DFT results

When vacant O site in amorphous In–Ga–Zn oxide (In:Ga:Zn = 3:1:1) (168-atom sample no. 7) is calculated with HISS + transition-state theory with r²SCAN prefactors (remark: a learned potential made the glass; not checked against measurements; corrected for the glass's own relaxation), the activation energy of the defect's diffusivity (charge +2, 100 to 400 °C) is 1.34 eV and the log10 of the diffusivity's Arrhenius prefactor in cm²/s (charge +2, 100 to 400 °C) is -0.2.
We ran HSE06 (relaxed in HSE06) + transition-state theory with r²SCAN prefactors on H_i defect in amorphous In-Si oxide, cation ratio In:Si = 14:1 (152-atom sample no. 6) (remark: a learned potential made the glass; the activation energy is too high, to judge by measurements on In-Ga-Zn oxides) and found that its activation energy of the defect's diffusivity (charge +1, 100 to 400 °C) is 1.31 eV and its log10 of the diffusivity's Arrhenius prefactor in cm²/s (charge +1, 100 to 400 °C) is -1.1.
When H_i defect in amorphous In-W oxide, cation ratio In:W = 5:1 (165-atom sample no. 6) is calculated with HSE06 + transition-state theory with r²SCAN prefactors (remark: a learned potential made the glass; the activation energy is too high, to judge by measurements on In-Ga-Zn oxides), the activation energy of the defect's diffusivity (charge +1, 100 to 400 °C) is 1.47 eV and the log10 of the diffusivity's Arrhenius prefactor in cm²/s (charge +1, 100 to 400 °C) is 0.1.
We ran DD-PBE0 + transition-state theory with r²SCAN prefactors on interstitial H in amorphous In-Mg oxide (In:Mg = 5:1) (mean over samples) (remark: a learned potential made the glass; the activation energy is too high, to judge by measurements on In-Ga-Zn oxides) and found that its activation energy of the defect's diffusivity (charge +1, 100 to 400 °C) is 1.23 eV.
We ran DD-PBE0 + transition-state theory with r²SCAN prefactors on interstitial H in amorphous In-Sn-Zn oxide (In:Sn:Zn = 1:1:1) (150-atom sample no. 5) (remark: a learned potential made the glass; the activation energy is too high, to judge by measurements on In-Ga-Zn oxides) and found that its activation energy of the defect's diffusivity (charge +1, 100 to 400 °C) is 1.40 eV and its log10 of the diffusivity's Arrhenius prefactor in cm²/s (charge +1, 100 to 400 °C) is -0.4.
When interstitial H in amorphous In-Ga-Sn-Zn oxide (In:Ga:Sn:Zn = 2:1:1:2) (145-atom sample no. 1) is calculated with DD-PBE0 + transition-state theory with r²SCAN prefactors (remark: a learned potential made the glass; the activation energy is too high, to judge by measurements on In-Ga-Zn oxides), the activation energy of the defect's diffusivity (charge +1, 100 to 400 °C) is 1.36 eV and the log10 of the diffusivity's Arrhenius prefactor in cm²/s (charge +1, 100 to 400 °C) is -1.2.
When H_i defect in amorphous In-Hf oxide, cation ratio In:Hf = 5:1 (155-atom sample no. 1) is calculated with HSE06 + transition-state theory with r²SCAN prefactors (remark: a learned potential made the glass; the activation energy is too high, to judge by measurements on In-Ga-Zn oxides), the activation energy of the defect's diffusivity (charge +1, 100 to 400 °C) is 1.27 eV and the log10 of the diffusivity's Arrhenius prefactor in cm²/s (charge +1, 100 to 400 °C) is -1.3.
We ran HISS + transition-state theory with r²SCAN prefactors on an O vacancy in amorphous In-Ga-Zn oxide (In:Ga:Zn = 10:1:1) (177-atom sample no. 1) (remark: a learned potential made the glass; not checked against measurements; a lower path may be missing) and found that its activation energy of the defect's diffusivity (charge +2, 100 to 400 °C) is 1.72 eV and its log10 of the diffusivity's Arrhenius prefactor in cm²/s (charge +2, 100 to 400 °C) is -2.1.
When interstitial H in amorphous In-Ga-Zn oxide (In:Ga:Zn = 1:4:1) (174-atom sample no. 6) is calculated with DD-PBE0 + transition-state theory with r²SCAN prefactors (remark: a learned potential made the glass; the activation energy is too high, to judge by measurements), the activation energy of the defect's diffusivity (charge +1, 100 to 400 °C) is 1.35 eV and the log10 of the diffusivity's Arrhenius prefactor in cm²/s (charge +1, 100 to 400 °C) is -1.2.
When an O vacancy in amorphous In-Ga-Zn oxide (In:Ga:Zn = 3:2:1) (174-atom sample no. 6) is calculated with r²SCAN + transition-state theory (remark: a learned potential made the glass; not checked against measurements; corrected for the glass's own relaxation), the activation energy of the defect's diffusivity (charge +2, 100 to 400 °C) is 1.40 eV and the log10 of the diffusivity's Arrhenius prefactor in cm²/s (charge +2, 100 to 400 °C) is 0.5.
When interstitial H in amorphous In-Ga-Mg-O with an In:Ga:Mg atomic ratio of 1:1:1 (154-atom sample no. 4) is calculated with HSE06 + transition-state theory with r²SCAN prefactors (remark: a learned potential made the glass; the activation energy is too high, to judge by measurements on In-Ga-Zn oxides), the activation energy of the defect's diffusivity (charge +1, 100 to 400 °C) is 1.43 eV and the log10 of the diffusivity's Arrhenius prefactor in cm²/s (charge +1, 100 to 400 °C) is -0.5.